Simulation summary

formula & symmetry & functional & mean atomic volume [Å³/atom] \\
\hline
HfTa₃Ga₂N₂ & P3m1 & r²SCAN & 14.0 \\
AuAg₄Sn & Pm & N12 & 18.2 \\